Calculated properties

hydroxylated wurtzite ZnO(0001), with 5.6 bridging OH per nm², surface Zn atom (bonded to 4 O; 1.4 Å below the adsorbate-free surface's top heavy atom) beside the adsorbed product of the step O-ZnEt* + OH → O-Zn(OH)* + Et (earlier: ZnEt2 binds at O-H and loses Et as C2H6), coverage 0.92 per nm² by PBEsol ΔSCF on r2SCAN+rVV10 geometries (remark: its lab check passed, but had no case like this; the slab has an unscreened polarization field; the slab's own field lowers the top's lines by roughly 0.2 eV against the substrate's; its calibration, in a metal, may not carry over; the product may have lower forms) → binding energy Eb of the zinc 2p3/2 level with respect to the vacuum level of the surface without adsorbates (calibrated to one measured line) 1024.68 eV